First-principles data

crystal	symmetry	system	method	volume [Å³ per atom]
CdAs₂	I4₁22, tetragonal	-	PET-OMAD-S (machine-learned potential)	24.8
WLiNa₂O₃F₃	R3, rhombohedral	-	DFT-HSE06	12.6
TaNi2Al	Fm-3m	-0.5% biaxial strain in the (001) plane	r²SCAN+rVV10	13.0
Sr6Te3S2Se	C2	-	DFT-HSE06	33.0